* MoGaB (Cmcm, No. 63): r2SCAN ρ 8.42 g/cm3, cohesion energy 5.20 eV per atom, total density of states (TDOS) at EF 0.23 per eV per atom
* W₄Zn₃ (P2₁/m, No. 11): r2SCAN ρ 14.58 g/cm3, E_hull (compound itself excluded from the hull) 18 meV/atom, cohesion energy 5.17 eV per atom, total density of states (TDOS) at EF 0.32 per eV per atom
* ordered FeGa₀.₅Al₂.₅ (Cmmm, No. 65), spin polarisation off: r2SCAN ρ 4.29 g/cm3, cohesion energy 3.97 eV per atom
* α-quartz germanium dioxide: r²SCAN+U+rVV10 ρ 4.39 g/cm3; vs experiment: density 4.228 g/cm³ (hexagonal, α-quartz type)
* Sr₄O₂(SO₄)S (P1, No. 1): r2SCAN ρ 3.92 g/cm3
* YFeBC (Pmc21): r2SCAN ρ 5.33 g/cm3, E_hull (compound itself excluded from the hull) 141 meV/atom, cohesion energy 5.97 eV per atom, total density of states (TDOS) at EF 0.18 per eV per atom
* FeNiAl2 (P4/mmm): r2SCAN ρ 5.88 g/cm3, E_hull (compound itself excluded from the hull) 14 meV/atom, cohesion energy 4.60 eV per atom, total density of states (TDOS) at EF 0.35 per eV per atom
* ZnAuF₃ (P31m, No. 157): r2SCAN ρ 7.79 g/cm3, E_hull (compound itself excluded from the hull) 75 meV/atom, cohesion energy 3.31 eV per atom
* ZnHfRuO₆ (P321, No. 150): r2SCAN ρ 7.18 g/cm3, E_hull (compound itself excluded from the hull) 116 meV/atom, cohesion energy 5.40 eV per atom, total density of states (TDOS) at EF 0.31 per eV per atom
* cubic dinitrogen tetroxide (Im3̄, No. 204), spin polarisation off: r²SCAN+rVV10 ρ 2.09 g/cm3, cohesion energy 3.73 eV per atom; vs experiment: N2O4 (solid, Im-3): density 1.979 g/cm³ (78 K)
* Sr3CaRu2H12 (P-4m2): r2SCAN ρ 4.08 g/cm3, E_hull (compound itself excluded from the hull) 7 meV/atom, cohesion energy 3.37 eV per atom
* Sc₂Ag₃Sb₃ (Cmcm, No. 63): r²SCAN+rVV10 ρ 7.20 g/cm3, E_hull (compound itself excluded from the hull) 58 meV/atom, cohesion energy 3.80 eV per atom, total density of states (TDOS) at EF 0.29 per eV per atom
* Cr₃MnB₈ (R3̄m, No. 166): r2SCAN ρ 5.27 g/cm3, E_hull (compound itself excluded from the hull) 49 meV/atom, cohesion energy 5.58 eV per atom, total density of states (TDOS) at EF 0.27 per eV per atom
* CoGa2Se3 (P21/m): r²SCAN+rVV10 ρ 4.97 g/cm3, E_hull (compound itself excluded from the hull) 135 meV/atom, cohesion energy 3.64 eV per atom
* BiMnTeO₆ (P2₁/c, No. 14): r²SCAN+U ρ 6.88 g/cm3, E_hull (compound itself excluded from the hull) -20 meV/atom
* CsFeSe2 (C2/c): r²SCAN+rVV10 ρ 4.53 g/cm3, E_hull (compound itself excluded from the hull) -60 meV/atom, cohesion energy 3.75 eV per atom
* Co₂RhPd₂ (I4/mmm, No. 139): r2SCAN ρ 10.77 g/cm3, E_hull (compound itself excluded from the hull) 14 meV/atom, cohesion energy 4.62 eV per atom, total density of states (TDOS) at EF 0.79 per eV per atom
* Ba₂Y₂S₅ (Pbam, No. 55): r2SCAN ρ 4.03 g/cm3, E_hull (compound itself excluded from the hull) 65 meV/atom, cohesion energy 5.42 eV per atom
* Ba₃MgTe₄ (Pnma, No. 62): r2SCAN ρ 5.02 g/cm3, E_hull (compound itself excluded from the hull) 121 meV/atom, cohesion energy 3.85 eV per atom
* perovskite calcium ferrate(IV) (Pnma, No. 62): r2SCAN ρ 4.53 g/cm3, E_hull (compound itself excluded from the hull) -27 meV/atom, cohesion energy 5.33 eV per atom
* Bi₂PdB₈N₈ (R3̄m, No. 166): vdW-DF3-opt2 ρ 4.78 g/cm3, E_hull (compound itself excluded from the hull) 88 meV/atom, total density of states (TDOS) at EF 0.07 per eV per atom
* Au₄MoTe₄ (P3̄, No. 147): r²SCAN+rVV10 ρ 9.14 g/cm3, E_hull (compound itself excluded from the hull) 173 meV/atom, cohesion energy 3.44 eV per atom, total density of states (TDOS) at EF 0.05 per eV per atom
* Sr2Sc2Te5 (Pnma): r2SCAN ρ 5.12 g/cm3, cohesion energy 4.19 eV per atom
* Al₂WO₆ (P4₂/mnm, No. 136), spin polarisation off: r²SCAN+rVV10 ρ 6.44 g/cm3, cohesion energy 6.57 eV per atom
* arsenic telluride (R3c, No. 161): r²SCAN+D4 ρ 5.13 g/cm3, E_hull (compound itself excluded from the hull) 58 meV/atom; vs experiment: As2Te3 (C2/m): density 6 g/cm³ (300 K)
* NaCl-type lanthanum monoxide, spin polarisation off: r2SCAN ρ 7.54 g/cm3, cohesion energy 6.44 eV per atom, total density of states (TDOS) at EF 0.52 per eV per atom
* NiPd (P-6m2): r2SCAN ρ 10.50 g/cm3, cohesion energy 4.27 eV per atom, total density of states (TDOS) at EF 1.431 per eV per atom
* Pd13Se2 (P-1): r2SCAN ρ 11.04 g/cm3, E_hull (compound itself excluded from the hull) 39 meV/atom, cohesion energy 3.97 eV per atom, total density of states (TDOS) at EF 0.81 per eV per atom
* CaSc2O4 (Cmcm): r2SCAN ρ 3.89 g/cm3, E_hull (compound itself excluded from the hull) 16 meV/atom, cohesion energy 6.75 eV per atom; vs experiment: CaSc2O4 (Pnma): density 3.89 g/cm³
* Mn₃Fe₃Si₂P (P6̄2m, No. 189): r2SCAN ρ 6.58 g/cm3, E_hull (compound itself excluded from the hull) -16 meV/atom, cohesion energy 4.48 eV per atom, total density of states (TDOS) at EF 0.42 per eV per atom
* NiPd₂O₃ (Cccm, No. 66): r²SCAN+U ρ 7.39 g/cm3, E_hull (compound itself excluded from the hull) 52 meV/atom
* Zr₄MnSi (P4/mcc, No. 124): r2SCAN ρ 6.23 g/cm3, E_hull (compound itself excluded from the hull) 79 meV/atom, cohesion energy 5.49 eV per atom, total density of states (TDOS) at EF 0.83 per eV per atom